Task: estimate the HSE result for La_{Zr}-Ta_{Hf} in ordered Hf₀.₅Zr₀.₅O₂ (Pc) (ordered alloy).
Answer: metastable (-/2-) double acceptor level above the valence band 5.16 eV, metastable (-/2-) double acceptor level below the conduction band 0.42 eV, metastable (2-/3-) triple acceptor level above the valence band 5.14 eV and metastable (2-/3-) triple acceptor level below the conduction band 0.44 eV

Task: estimate the r²SCAN result for N_{O}-Fᵢ in monoclinic zirconium dioxide (remark: N_O–F_i can rearrange into a lower defect).
Answer: metastable (-/2-) double acceptor level above the valence band 1.37 eV

Task: estimate the PBE0 result for Ba_{Hf}-Mg_{Hf} in monoclinic hafnia (remark: the host may rearrange around Ba_Hf–Mg_Hf(-2)).
Answer: metastable (2-/3-) triple acceptor level above the valence band 3.04 eV